Task: estimate the HSEsol result for the Pb2GaLiO6(10-10) surface (space group P-31m, No. 162) (14.0 Å thin film).
Answer: electron affinity 6.17 eV

Task: estimate the HSE12s result for the (110) surface of HfZrO4 (space group I41/amd) (7.1 Å film).
Answer: electron affinity 1.44 eV